Calculated properties

VFe3 (211) [Fm-3m]
functional: DFT-r2SCAN
surface energy: 2.71 J m-2

Sr2Ga2O5 [Ima2]
functional: DFT-r2SCAN
formation energy: -2.57 eV/atom

Mo3SBr3 [R-3]
functional: DFT-r2SCAN
formation energy: -0.46 eV/atom

CaGa2Si2As2 [P-3m1]
functional: a photodiode's simulation (drift-diffusion, with HSE06's gap and carriers and r2SCAN+rVV10's spectrum)
PD bandwidth: 19.96 GHz
bandwidth-efficiency product: 9.80 GHz
saturation photocurrent per unit area: 2051.2 A/cm²
quantum efficiency under 850 nm illumination: 49 %

Ge4Se [Immm], temperature: 300
functional: Boltzmann equation in r2SCAN
remark: without scattering by electrons
mean κ_lat at T = 300 K obtained by solving the phonon Boltzmann equation with r2SCAN force constants: 10.17 W m⁻¹ K⁻¹
lowest directional κ_L at 300 K (r2SCAN): 4.81 W m⁻¹ K⁻¹
κ_L,max/κ_L,min (r2SCAN, 300 K): 3.5

copper disulphide (CuS2) [Pnnm]
functional: r2SCAN, for the best-conducting or the mean polarisation
ħω_p of the lowest plasmon (most conductive polarisation or polarisation average): 2.06 eV

VFeCoBe [F-43m]
functional: DFT-HSE06
computed E_g (direct): 1.21 eV

HfRh3B [Pm-3m]
functional: DFT-r2SCAN
density ρ: 12.03 g cm⁻³
energy above the lowest-energy combination of other phases: 43 meV/atom
atomisation energy per atom: 6.59 eV/atom
DOS at E_F: 0.02 per eV per atom

Cu2TiTa3O11 [Cc]
functional: r2SCAN+U
remark: the magnetic order is undecided
largest atom-resolved magnetic moment: 0.62 Bohr magnetons
saturation magnetisation μ_0M_s: 0.06 T
energy advantage of parallel spin alignment over the best alternative arrangement: -1 meV per magnetic atom

ZrTeSe2 [Pm]
functional: HSE06 with spin-orbit coupling where it matters, averaged at 300 K, over all directions
average hole effective mass (HSE06): 0.54 mₑ

Be2SiTe4 [I-4]
functional: r2SCAN+rVV10
modulus of rigidity (G): 33 GPa
elastic modulus: 79 GPa

La4Si3 [I-43d]
functional: DFT-r2SCAN
density ρ: 5.21 g cm⁻³
energy above the lowest-energy combination of other phases: -16 meV/atom
atomisation energy per atom: 5.01 eV/atom
DOS at E_F: 0.03 per eV per atom